We ran r2SCAN on neutral V_Cu in Sc₂CuGa₂ (P4/mbm, no. 127) (30 atoms per supercell, pure elements as reference) and found that its formation energy is 1.6 eV. When Ca₂YAu₂AgIn₃ (010) (Amm2, no. 38) (t_film = 13.5 Å) is calculated with AM05, the work function is 2.5 eV. We ran PBEsol on GaBiO4 (Cmmm) (remark: without LO-TO splitting) and found that its highest zone-center phonon frequency is 675 cm⁻¹. When As_Bi in Bi₂OS₂ (Ibam, no. 72) (1 of 12 replaced) is calculated with r²SCAN+rVV10, the substitution energy is 0.6 eV. When Au₂Ag (100) (Cmcm, no. 63) (t_film = 6.1 Å) is calculated with r2SCAN, the work function is 4.8 eV. We ran PBEsol+DMFT on RhCo₂Ni₂Al₅ (P4/mmm, no. 123) and found that its largest lasting moment of a d shell in the paramagnet is 0.205 μB, its largest instantaneous moment of a d shell is 1.329 μB and its mass enhancement of the quasiparticles is 1.331. Experiment gives ZnSiO3 (amorphous) a refractive index of 1.65 (at 589 nm). When ZnSiO3 (Pnma) is calculated with G0W0+BSE, the refractive index at 589 nm with excitons is 1.879. We ran HSE06 on TaRhNiZn (100) (I4̄m2, no. 119) (t_film = 5.8 Å) and found that its work function is 4.4 eV. We ran SevenNet-l3i5+D3(BJ) (machine-learned potential) on TaRhCuGa (F4̄3m, no. 216) and found that its volume is 14 Å³ per atom. When the (001) surface of LaYBi (I4/mmm) (8.9 Å film) is calculated with r2SCAN, the surface energy is 0.8 J/m². Experiment gives bulk La2O3 (P-3m1) a band gap of 6.0 eV (approximate). We ran r²SCAN+D3(BJ)-ATM+SOC on hexagonal lanthanum oxide (101̄1) (P3̄m1, no. 164) (t_film = 11.8 Å) and found that its calculated band gap is 1.5 eV. When Sn_Pd in L12 PdCu₃ (1 of 8 replaced) is calculated with optB86b-vdW, the density of states within about 0.4 eV of the Fermi level is 0.289 states/eV per atom. We ran r2SCAN on ScSbO₄ (001) (P2₁/c, no. 14) (t_film = 13.2 Å) and found that its ionization potential is 7.1 eV. We ran r²SCAN+rVV10 on Zn_Si in Co₂FeSi (Fm3̄m, no. 225) (1 of 8 replaced) and found that its substitution energy is 0.7 eV. When Ag₄ZnIn₂ (100) (C2/m, no. 12) (t_film = 11.6 Å) is calculated with BEEF-vdW, the surface energy is 0.6 J/m². We ran HSE06 on RbMo₃Se₃ (0001) (P6₃/m, no. 176) (t_film = 4.5 Å) and found that its ionization potential is 4.6 eV. When Se_Te (site 2 of 4) in Hg₂ZnSTe₂ (Cm, no. 8) (1 of 12 replaced) is calculated with r²SCAN+rVV10, the substitution energy is -0.4 eV. When In₄AlAs₃Sb₂ (P1, no. 1) is calculated with r2SCAN, the calculated gap between filled and empty levels is 0.000 eV. We ran LDA on Au_Ru in Nb₆RuIn (Pm3̄, no. 200) (1 of 4 replaced) (remark: doubtful: it includes the strain energy of another functional's geometry) and found that its substitution energy is 0.3 eV. When Zn_Cu in CsK₄CuO₂Se (P4/mmm, no. 123) (1 of 4 replaced) is calculated with HSE06, the calculated widest gap near the Fermi level is 1.668 eV and the largest spin moment on one atom is 0.093 μB. When MgAgCl₃ (R3̄, no. 148) is calculated with PBEsol, the lowest optical phonon at the zone centre (negative if imaginary) is 29.79 cm⁻¹. When neutral V_W in NbWCrN₃ (Cm, no. 8) (24 atoms per supercell, pure elements as reference) is calculated with HSE06 (remark: doubtful: it includes the strain energy of another functional's geometry), the formation energy is 5.2 eV. When Ni₃CuAl₃ (112̄0) (R3m, no. 160) (t_film = 4.0 Å) is calculated with r2SCAN (remark: doubtful: it includes the strain energy of another functional's geometry), the surface energy is 1.6 J/m². When Au₇Ag₂In₂ (C2/m, no. 12) is calculated with PBEsol, the bulk modulus is 117 GPa.